According to r2SCAN shifted to the HSE06 gap, CsScSnF6 (P3) has a refractive index at 589 nm (E ⊥ c) of 1.60 and a refractive index for 589 nm light polarised parallel to the c-axis of 1.55. At the r2SCAN+rVV10 shifted to the HSE06 gap level, Rb3Pm2HoTe6 (#12) shows a refractive index at 589 nm normal to the ab plane of 2.58, a refractive index at 589 nm for light polarized along b of 2.89 and a real part of the refractive index for E ∥ a at 589 nm of 2.89. According to r2SCAN shifted to the HSE06 gap, CuMgP2O7 (P-1) has a refractive index (589 nm, 32° from c) of 1.61, a n (λ = 589 nm, E at 47° to a) of 1.73 and a RI at 589 nm (vibration direction 17° from b) of 1.74. According to r2SCAN shifted to the HSE06 gap, BaWN3 (#14) has a refractive index (589 nm, 5° from c) of 2.63, a refractive index at 589 nm for light polarized along b of 2.99 and a refractive index at 589 nm for light polarized almost perpendicular to the bc plane of 3.81. At the r2SCAN shifted to the HSE06 gap level, Sr2Np2O7 (P21/m) shows a refractive index at 589 nm for light polarized along b of 2.01, a refractive index (589 nm, 7° from c) of 2.07 and a refractive index at 589 nm for light polarized almost perpendicular to the bc plane of 2.11. At the r2SCAN+U+rVV10 shifted to the HSE06 gap level, Cs2WBr4F2 (#12) shows a n (λ = 589 nm, E at 51° to a) of 1.79, a refractive index (589 nm, 38° from c) of 2.00 and a RI at 589 nm (vibration direction 9° from b) of 2.04. At the r2SCAN+rVV10 shifted to the HSE06 gap level, Na2Al2TeS3 (#5) shows a real part of the refractive index for E ∥ a at 589 nm of 2.14, a refractive index at 589 nm for light polarized along b of 2.19 and a refractive index at 589 nm normal to the ab plane of 2.25. According to r2SCAN+rVV10 shifted to the HSE06 gap, Cs2PtICl3 (#38) has a real part of the refractive index for E ∥ a at 589 nm of 1.70, a refractive index at 589 nm for light polarized along b of 1.85 and a refractive index for 589 nm light polarised parallel to the c-axis of 1.93.